Computed values

Within PBE0-D3(BJ)//ωB97X-D3(BJ), the gas-phase dissociative electron attachment e⁻ + BCl(NEtMe) → B(NEtMe) + Cl⁻ (remark: not checked against measurements) is found to have a 0 K thermochemical limit for the reaction of 0.51 eV.
Within r2SCAN+rVV10, the reaction [C2H3O2]* + HfCp2Me2 → Me* + [C2H3O2]Hf(C5H5)2Me (HfCp2Me2 = bis(cyclopentadienyl)dimethylhafnium) at a full inhibitor layer of acetic acid (bound by AcOH + OH* → C2H3O2* + H2O; 3.4 per nm²) on OH-terminated amorphous SiO2 (4.1 OH nm⁻²) (supercell area of 1.45 nm²) (remark: not checked against measurements; one patch of a glass that a learned potential made; the separated products may be too high; the slab has a lower form) is found to have a ΔE, separated reactants → separated products of -0.89 eV.
an O vacancy near the interface of the (001) face of monoclinic HfO2 on amorphous SiO2 (d = 1.5 Å from interface 1 into m-HfO2) was studied in r2SCAN meta-GGA (remark: one site in one model; the same calculation in HSE06 missed its lab check), where its thermodynamic transition level ε(+2/+1) referenced to the valence band maximum of monoclinic HfO2 equals 2.59 eV and its thermodynamic transition level ε(+1/0) referenced to the valence band maximum of monoclinic HfO2 equals 3.27 eV.
Within r2SCAN meta-GGA, a Ga atom (neighbours O at 1.82, 1.85 and 1.89 Å; nearest metal Zn at 3.16 Å; 1.84 Å from the defect) with the most spin in its sphere at an O vacancy (charge +1; the missing O was bonded to 2 In, 1 Ga and 1 Zn; nearest metals Ga at 1.8 Å, Zn at 2.3 Å, In at 2.4 Å, In at 3.1 Å and Ga at 3.7 Å) in reduced-density amorphous InGaZnO4 (ρ = 5.24 g cm⁻³) (remark: not checked against measurements; a learned potential made the glass; this method's Ga and In couplings were 30 to 70% too small in two measured radicals; the isotropic part lacks core polarization; this form is never the stable one in HSE06) is found to have an isotropic ⁶⁹Ga hyperfine interaction A_iso of 1971 MHz, a smallest-magnitude principal value of the ⁶⁹Ga hyperfine tensor of 1909 MHz, a ⁶⁹Ga hyperfine tensor eigenvalue of second-largest magnitude of 1909 MHz and a largest-magnitude principal value of the ⁶⁹Ga hyperfine tensor of 2095 MHz.
The reaction Ru(dmbd)(CO)3 → Ru(dmbd)(CO)2* + CO (Ru(dmbd)(CO)3 = tricarbonyl(2,3-dimethylbutadiene)ruthenium) on AlN(0001) with 0.75 ML NH2 + 0.25 ML NH3 on the surface Al atoms (supercell area of 1.00 nm²) was studied in ωB97M-V//r2SCAN+rVV10 (remark: not checked against measurements; the polar slab has an unscreened field), where its E(adsorbed products) − E(separated reactants) equals 0.34 eV, its ΔE, separated reactants → separated products equals 0.56 eV, its ΔE_rxn (separated reactants → separated products, surface annealed) equals 0.31 eV and its byproduct desorption energy, E_des equals 0.22 eV.
Within optB88-vdW//rev-vdW-DF2, PF3 on Ni/Si-terminated NiSi(111) (remark: the same calculation in rev-vdW-DF2 missed its lab check on binding energies) is found to have a free energy of adsorption with harmonic vibrational contributions at 200 °C and 10 Pa of 0.45 eV, a free energy of adsorption with harmonic vibrational contributions at 300 °C and 10 Pa of 0.70 eV and a free energy of adsorption with harmonic vibrational contributions at 400 °C and 10 Pa of 0.95 eV.
Within ωB97M(2)//PBE0-D3(BJ), the gas-phase reaction CrCl3 → CrCl2 + Cl is found to have a bond dissociation enthalpy at 298 K of 294.4 kJ mol⁻¹.
gaseous Co(CO)(NO)(PH3)⁺ (doublet, cation of: carbonyl(nitrosyl)(phosphine)cobalt) was studied in ωB97X-D3(BJ), where its distance between the cobalt and carbon atoms equals 1.940 Å, its distance between the cobalt and nitrogen atoms equals 1.776 Å, its distance between the cobalt and phosphorus atoms equals 2.334 Å, its ∠C–Co–N equals 125 degrees, its ∠C–Co–P equals 103 degrees and its ∠N–Co–P equals 132 degrees.
Within binary-encounter-Bethe (BEB) theory on Hartree-Fock orbitals with an ωB97M-V threshold, gaseous Bi(OH)3 (name: trihydroxobismuth) (remark: not checked against measurements) is found to have a Maxwellian electron-impact ionization rate coefficient at T_e = 2 eV of 1.2e-16 m³/s, a Maxwellian electron-impact ionization rate coefficient at T_e = 3 eV of 1.2e-15 m³/s, a Maxwellian electron-impact ionization rate coefficient at T_e = 5 eV of 9e-15 m³/s and a Maxwellian electron-impact ionization rate coefficient at T_e = 10 eV of 5.3e-14 m³/s.
Within r2SCAN+rVV10, Cu grown pseudomorphically on Au(100) is found to have a biaxial coherency strain relative to the film's own unstrained face-centered cubic (100) plane (positive in tension) of 15.2 % and an in-plane misfit strain with respect to bcc (100) of the same atomic volume (positive in tension) of 2.6 %.
Within transition-state theory on HSE06-D3(BJ)//r2SCAN+rVV10, the reaction Mo(cht)(CO)3 → Mo(cht)(CO)2* + CO (Mo(cht)(CO)3 = tricarbonyl(cycloheptatriene)molybdenum) at a full inhibitor layer of (dimethylamino)trimethylsilane (bound by SiMe3(NMe2) + H* → SiC3H9* + C2H7N; 2.7 per nm²), less one molecule per cell, on OH-terminated amorphous Al2O3 (7.2 OH nm⁻²) (1.11 nm² supercell, gas pressure 10 Pa) (remark: not checked against measurements; one patch of a glass that a learned potential made; the slab has a lower form; with estimated vibrations) is found to have a k_B T² d ln k_des/dT for the gaseous product at 250 °C of 0.23 eV and a decadic logarithm of the rate constant for release of the gaseous product from the surface in s⁻¹ at 250 °C of 12.1.
CN adsorbed on Si-terminated PtSi(011) (axes b < a < c) was studied in rev-vdW-DF2 (remark: this method missed its lab check), where its ΔE_f (vs. CH4(g), NH3(g), H2(g)) equals 2.29 eV.